DFT results

According to HSE06, a complex of Si-site Zr and Si-site Ge in alpha-quartz SiO2 in P3221, trigonal (charge -1, spin 1/2, about C1 symmetry, nucleus: O with 1 Si at 1.59 Å and 1 Ge at 1.83 Å, 1.83 Å from the atom with the most spin) (remark: a lower, rearranged state exists) has an isotropic ¹⁷O hyperfine constant A_iso of -140 MHz, an axial component of the ¹⁷O hyperfine tensor, (A∥ − A_iso)/2 of -20.2 MHz, a ¹⁷O quadrupole coupling constant of -4.63 MHz, a ηQ of 0.60, a spin-up minus spin-down electron count in the atom's Voronoi cell of 0.131 electrons and a s-orbital spin population in the atom's PAW sphere of 0.016 electrons.